At the DFT (r2SCAN) level, NiZrHfSi2 (C2/m) shows a real part of the dielectric constant at a wavelength of 633 nm of 5.9 and an ε_2 at 633 nm of 21.
According to DFT (r2SCAN), Pd6Ca5Si6 (Im-3m) has a real part of the dielectric constant at a wavelength of 633 nm of 6.6 and an ε_2 at 633 nm of 8.7.
According to r²SCAN+rVV10, Bi2SbAs (R-3m) has a real part of the dielectric constant at a wavelength of 633 nm of -43 and an ε_2 at 633 nm of 7.0.
At the DFT (r2SCAN) level, Ti3HfC2 (P-3m1) shows a real part of the dielectric constant at a wavelength of 633 nm of 2.2 and an ε_2 at 633 nm of 11.
According to DFT (r2SCAN), Sc2Ni3IrSi4 (P-4m2) has a real part of the dielectric constant at a wavelength of 633 nm of 1.7 and an ε_2 at 633 nm of 16.
According to DFT (r2SCAN), La2AuZn3 (Fmmm) has a real part of the dielectric constant at a wavelength of 633 nm of -11 and an ε_2 at 633 nm of 14.
According to DFT (r2SCAN), CaIr3Ga2 (P6/mmm) has a real part of the dielectric constant at a wavelength of 633 nm of -15 and an ε_2 at 633 nm of 13.
At the DFT (r2SCAN) level, Al3La2Si (Pmm2) shows a real part of the dielectric constant at a wavelength of 633 nm of -1.1 and an ε_2 at 633 nm of 17.
At the DFT (r2SCAN) level, Ga4Zn3NiLa2 (P-4m2) shows a real part of the dielectric constant at a wavelength of 633 nm of -3.3 and an ε_2 at 633 nm of 20.
According to DFT (r2SCAN), LaNiSn (C2/m) has a real part of the dielectric constant at a wavelength of 633 nm of 2.9 and an ε_2 at 633 nm of 15.
According to r²SCAN+rVV10, Au2La2Sb (P4/mbm) has a real part of the dielectric constant at a wavelength of 633 nm of -4.9 and an ε_2 at 633 nm of 19.
At the DFT (r2SCAN) level, AlAuAg2Y4 (R-3m) shows a real part of the dielectric constant at a wavelength of 633 nm of -0.73 and an ε_2 at 633 nm of 12.
At the DFT (r2SCAN) level, Ni3AuC (Pm-3m) shows a real part of the dielectric constant at a wavelength of 633 nm of -3.8 and an ε_2 at 633 nm of 20.
At the DFT (r2SCAN) level, Sn2InCu (R3m) shows a real part of the dielectric constant at a wavelength of 633 nm of -22 and an ε_2 at 633 nm of 20.
At the DFT (r2SCAN) level, Hf2Zn3Al (P63/mmc) shows a real part of the dielectric constant at a wavelength of 633 nm of 0.17 and an ε_2 at 633 nm of 18.
According to DFT (r2SCAN), Ta5Au (Cmmm) has a real part of the dielectric constant at a wavelength of 633 nm of -5.2 and an ε_2 at 633 nm of 22.
According to DFT (r2SCAN), In3Rh2Ti3 (P-62m) has a real part of the dielectric constant at a wavelength of 633 nm of 0.45 and an ε_2 at 633 nm of 20.
At the DFT (r2SCAN) level, Sc5ZnSe4 (I4/m) shows a real part of the dielectric constant at a wavelength of 633 nm of -1.5 and an ε_2 at 633 nm of 11.
At the DFT (r2SCAN) level, Sn2PtSr (P2_1/m) shows a real part of the dielectric constant at a wavelength of 633 nm of 1.8 and an ε_2 at 633 nm of 12.
According to DFT (r2SCAN), Zn11PdSr (C2/m) has a real part of the dielectric constant at a wavelength of 633 nm of -15 and an ε_2 at 633 nm of 19.
At the DFT (r2SCAN) level, MoNbTa2 (Fm-3m) shows a real part of the dielectric constant at a wavelength of 633 nm of -2.3 and an ε_2 at 633 nm of 16.
At the DFT (r2SCAN) level, MoTaN (P4/nmm) shows a real part of the dielectric constant at a wavelength of 633 nm of 4.1 and an ε_2 at 633 nm of 19.
At the DFT (r2SCAN) level, Zn2Cd2KP3 (R-3m) shows a real part of the dielectric constant at a wavelength of 633 nm of 10 and an ε_2 at 633 nm of 4.9.
According to DFT (r2SCAN), Al5Cu6La (Fddd) has a real part of the dielectric constant at a wavelength of 633 nm of -3.1 and an ε_2 at 633 nm of 29.